DFT results

formula	system	functional	remark	energy to dissolve rutile TiO₂ in the host and precipitate monoclinic ZrO₂ [eV per Ti]
a free-standing (101) film of 6 cation layers cut from tetragonal (P42/nmc) ZrO2	indexed on a 3.6 × 3.6 × 5.2 Å cell, with 2 H2O taken up on each face, doped with 1 Ti for Zr per 45 Å² cell, dopants in the outermost cation layer	r²SCAN+rVV10	not checked against measurements	-0.138